First-principles data

## unsupported (010) nanosheet comprising 6 cationic layers of antipolar Pbca-HfO₂, hkl in the 10.0 × 5.2 × 5.0 Å cell setting, 2 HF/50 Å² adsorbed on each face
r²SCAN on r²SCAN+rVV10 geometries results
remark: not checked against measurements; sensitive to the arrangement of H
magnitude of the difference between its faces' vacuum levels: 0.01 eV